Simulation summary

DFT (r2SCAN) run on Sn₂Pd₃Mg₂ (R3m, No. 160) finished: mean Bader charge (Mg) = 1.60 e, mean Bader charge (Pd) = -1.14 e, mean Bader charge (Sn) = 0.11 e
r2SCAN+rVV10 run on C₁₀H₈CdN₂O₂S₂ (P2₁/c, No. 14) finished: electrons per atom (filled shells, C 2p) = 2.6, band centre from the valence band top (filled shells, C 2p) = -5.68 eV, electrons per atom (filled shells, O 2p) = 4.6, band centre from the valence band top (filled shells, O 2p) = -3.67 eV, electrons per atom (filled shells, S 3p) = 4.5, band centre from the valence band top (filled shells, S 3p) = -2.65 eV
DFT (r2SCAN) run on Ta₂Co₃S₈ (Pbam, No. 55) finished: log moment slope with log volume = 0.62, hydrostatic bulk modulus = 31.6 GPa
DFT (r2SCAN) run on SnAs₃ (R-3m, No. 166) finished: field gradient Vzz (Sn) = 1.20 ×10²¹ V/m², field gradient's asymmetry (Sn) = 0.00, field gradient Vzz (As) = -8.00 ×10²¹ V/m², field gradient's asymmetry (As) = 0.95, quadrupole coupling size (As) = 60.1 MHz, highest NQR line (As) = 34.3 MHz
DFT (r2SCAN) run on Fe₄Y₃Ge₄ (C2/m, No. 12) finished: resistivity times mean free path along worst axis = 65.0 ×10⁻¹⁶ Ω m²
DFT (r2SCAN) run on Ag2Cr2SiS6 (C2/m) finished: mean electron mass = 2.10 electron masses
DFT (r2SCAN) run on K3CuCd2F9 (C2/m) finished: energy of formation = -2.58 eV per atom
hybrid DFT (HSE06) run on Bi₂SnBa₅ (Pnma, No. 62) finished: calculated band gap = 0.75 eV